Computed values

delafossite AgLuO2, temperature: 300, grain: 50, mass of: Lu, mass: 27.0 by Boltzmann equation in r2SCAN, with Lu's mass set to 27 → mean lattice thermal conductivity at 300 K by the Boltzmann equation in r2SCAN, with one element's mass changed 21.56 W/(m K), lattice thermal conductivity in its best direction at 300 K by the Boltzmann equation in r2SCAN, with one element's mass changed 21.61 W/(m K), lattice thermal conductivity in its worst direction at 300 K by the Boltzmann equation in r2SCAN, with one element's mass changed 21.48 W/(m K), ratio of the best direction's lattice thermal conductivity to the worst's at 300 K by the Boltzmann equation in r2SCAN, with one element's mass changed 1.01, mean lattice thermal conductivity with one isotope of each element at 300 K by the Boltzmann equation in r2SCAN, with one element's mass changed 21.72 W/(m K), mean width of the phonons, as a share of their frequency, at 300 K by the Boltzmann equation in r2SCAN, with one element's mass changed 2.76 %
strontium manganese oxide (Sr2Mn2O5) (Pbam) by r²SCAN → lowest optical vibration at Γ 86 cm⁻¹